compound & system & theory & remark & result \\
\hline
1,3-cyclohexadiene adsorbed on Ru(10-11) & 1.59 nm² cell, chd: 1,3-cyclohexadiene & rev-vdW-DF2 & at best metastable in rev-vdW-DF2 & work function at a coverage of 0.6 per nm² 4.50 eV; Δq$_{Bader}$ per adsorbate (mean, negative for electron gain) at 0.6 nm⁻² -0.44 e; work function at a coverage of 2.5 per nm² 3.66 eV; Δq$_{Bader}$ per adsorbate (mean, negative for electron gain) at 2.5 nm⁻² -0.49 e \\
clean (001) surface of C54-TiSi$_2$ & tetrakis(dimethylamido)hafnium adsorbed on a full inhibitor layer of butanal (bound by butanal → C4H7O* + H*; 3.8 per nm²), less one molecule per cell,, A = 1.57 nm² per cell & transition-state theory on rev-vdW-DF2//r2SCAN+rVV10 & not checked against measurements; the inhibitors move aside, over an unknown barrier; the slab has a lower form; with estimated vibrations & Arrhenius E$_{des}$ for intact molecular desorption at 250 °C 0.90 eV; log10 of the molecular desorption rate constant in s⁻¹ at 150 °C 8.4; log10 of the molecular desorption rate constant in s⁻¹ at 250 °C 10.5; log10 of the molecular desorption rate constant in s⁻¹ at 350 °C 11.8 \\
wurtzite ZnO doped with 4.17% Mg on the cation sites & zero stress, one Zn$_{46}$Mg$_2$O$_{48}$ special quasirandom structure (SQS) & r2SCAN+rVV10 & - & average volume per cation 23.41 Å³; c/a 1.609; average internal structural parameter u 0.3799 \\
InP (indium phosphide) & Au incorporated on the In sublattice, neutral charge state, spin moment 2 μ$_B$, defect density 1×10²⁰ cm⁻³ & PBEsol (partly with r2SCAN force constants) + T-matrix and Boltzmann transport & the same calculation in r2SCAN missed its lab check; leaves out scattering by the defect's spin or reorientation; from a small supercell, whose images affect the defect strongly; sensitive to a small gap between the defect's levels & lattice thermal conductivity suppression (1 − κ$_L$/κ$_L$,0) at 300 K 73 %; added lattice thermal resistivity Δ(1/κ$_L$) at 300 K 54 m K/kW \\
a free-standing (011) film of 8 cation layers cut from monoclinic (P21/c) ZrO2 & with 4 H2O taken up on each face per 38 Å² cell & one-shot HSE06 on r2SCAN+rVV10 orbitals and geometries & not checked against measurements; some molecules are loosely bound and turn easily; sensitive to the arrangement of H & IE shift vs. bare film (from bulk E$_v$, avg. of both faces) -0.95 eV \\
hydroxylated m-HfO$_2$(-111) slab with 2.3 singly coordinated and 2.3 bridge-bonded OH groups per nm² of surface & O atom (bonded to C and Si, and to Hf of the surface; one of 2 alike) of intact adsorbed Si(OEt)4, areal coverage of 0.76 per square nanometer & r2SCAN+rVV10 & - & bond length d(O-C) 1.44 angstrom; bond length d(O-Si) 1.79 angstrom; distance from adsorbate O to the bonded surface Hf atom 2.21 angstrom; height along the surface normal, measured from the adsorbate-free slab's topmost heavy atom 0.4 angstrom \\
the aqueous equilibrium [In(SO4)(H2O)5]⁺ + SO4²⁻ ⇌ [In(SO4)2(H2O)4]⁻ + H2O & ligand, in any protonation state: sulfate & r2SCAN-D4/SMD//B3LYP-D4 with no outer waters & the same calculation in ωB97M-V/SMD missed its lab check; the method's mean absolute error on like measurements is 8.8 log units & lg K for complex formation at 25 °C 14.4 \\
4H-SiC & complex of P incorporated on the C sublattice and a C vacancy defect, 4H polytype, charge +2, spin 1/2, on the quasi-cubic site of C and the quasi-cubic site of C, about C1 symmetry, nucleus: Si with 3 C at 1.83 to 1.87 Å, with the most spin & DD-PBE0 on HSE06 geometries & - & net spin within the atom's Voronoi cell 0.196 electrons \\
reaction AlH(N(CH3)3)* → AlH* + N(CH3)3* on Al-terminated θ-CuAl2(001) & - & r2SCAN+rVV10//rev-vdW-DF2 & this method puts whole depositions too far uphill & reaction energy for separately adsorbed reactants and products 0.01 eV \\
alpha-Al$_2$O$_3$ & Al interstitial, charge +2, spin 1/2, about C3 symmetry, nucleus: Al with 3 O at 1.77 Å and 1 Al at 2.25 Å, with the most spin & PBEsol on HSE06 geometries & this charge is never the stable one; the isotropic part lacks core polarization & a$_{iso}$(²⁷Al) 1233 MHz; ²⁷Al dipolar hyperfine coupling b (A$_∥$ = a$_{iso}$ + 2b) 41.8 MHz \\
amorphous GaZnO_x (Ga/Zn = 1/2) & O atom (neighbours Zn at 1.90 Å (which has 3 O), Zn at 1.97 Å (4 O), Zn at 2.01 Å (4 O), Zn at 2.04 Å (3 O); 2.48 Å from the defect) at an O vacancy (charge +1; the missing O was bonded to 4 Zn; nearest metals Zn at 1.7 Å, Zn at 1.7 Å, Zn at 2.2 Å, Zn at 3.2 Å and Zn at 3.3 Å) & HSE06 on r2SCAN geometries & a learned potential made the glass; the structure isn't a minimum in HSE06; this form is never the stable one in HSE06 & s-projected atomic spin population (PAW sphere) 0.005 electrons; p spin population ρ$_p$ inside the atom's PAW sphere 0.048 electrons \\
low-density amorphous InGaZnO$_4$ (5.24 g/cm³) & Ga atom (neighbours O at 1.82, 1.83 and 1.86 Å; H at 1.62 Å; nearest metal Ga at 3.06 Å; 1.62 Å from the defect) at an O vacancy holding two H (charge +2; as one H on metal and a hydroxyl; the missing O was bonded to 2 In and 1 Ga; nearest metals Ga at 1.8 Å, In at 2.3 Å, In at 2.4 Å, Ga at 3.2 Å and In at 3.4 Å) & r2SCAN & not checked against measurements; a learned potential made the glass; without the cell's charged background, about 0.2 eV higher per unit of positive charge; with the core hole its sign may differ & Ga 1s binding energy shift without final-state effects, relative to the Ga average in the defect-free film 0.57 eV; Ga 1s BE shift (initial state only, same atom, defective minus pristine) 0.75 eV \\